Simulation summary

Q: What does DFT-PBE give for Rb₂Au₆P₂IBr in No. 156 (1 + 1 superlattice)?
A: The directional harmonic mean hole mass ⟨1/mh*⟩⁻¹ is 0.351 m₀.